Computed values

LC-ωPBE gives CsNaLiLaI6 (R3) (remark: doubtful: it includes the strain energy of another functional's geometry) an energy of mixing from CsNa2LaI6 and CsLi2LaI6 in the R3 structure of -1.537 meV/atom.